First-principles data

| formula | space group | case | functional | result |
|---|---|---|---|---|
| Zr₂CoZn | P4/mmm, No. 123 | In incorporated on the Zn sublattice (InZn), substitution level 1/8 | GGA-PBEsol | a-axis lattice constant 3.214 Å; c-axis length 6.579 Å; ⟨dNN⟩ (dopant site, 8-fold coordination) 2.937 Å; volume change per atom 1.583 % |
| Cd₃Hg₃S₄Se₂ | P3m1, No. 156 | I incorporated on the Se sublattice (ISe) (next to 4 Cd), substitution level 1/6 | r²SCAN | a-axis lattice constant 4.278 Å; c-axis length 20.92 Å; ⟨dNN⟩ (dopant site, 4-fold coordination) 3.037 Å; volume change per atom 2.515 % |